Simulation summary

RaSnCl6 (space group R-3) was studied in PBEsol, where its Debye temperature derived from elastic moduli equals 181.1 K.

Within rev-vdW-DF2, BiLiS (space group P2_1/m) is found to have an atomic volume of 24.4 Å3/atom.

Fe2ThSi2 (space group I4/mmm) (-3.6% uniaxial strain along [100], other dimensions held) was studied in PET-OMat-S (machine-learned potential), where its strain-induced change in total energy equals 18.07 meV per atom and its longitudinal stress in uniaxial tension (+) or compression (−) equals -10.38 GPa.

CuClI (space group P-1) (+1.5% uniaxial strain along [100], other dimensions held) was studied in OFR2, where its DOS within ~0.2 eV of EF equals 0.590 states/eV per atom.

Within LDA, C14H14Cl2HgN2O (space group P-1) (at 3 GPa) is found to have a computed band-gap energy of 1.94 eV.

ordered Fe2Si1.5Ge1.5 (space group C222) was studied in TPSSh, where its computed minimum vertical band gap equals 0.666 eV.

LuCu3P2 (space group P-3m1) was studied in r²SCAN, where its DOS within ~0.2 eV of EF equals 0.064 states/eV per atom, its arithmetic mean of the Voigt and Reuss shear moduli equals 31.61 GPa, its Young's modulus (Voigt–Reuss–Hill average) equals 87.40 GPa, its elastic modulus C11 equals 237.8 GPa, its elastic modulus C12 equals 100.3 GPa and its elastic modulus C13 equals 78.08 GPa.

Within SOGGA, Ni2HfY (space group P4/mmm) is found to have a Debye temperature derived from elastic moduli of 272.6 K.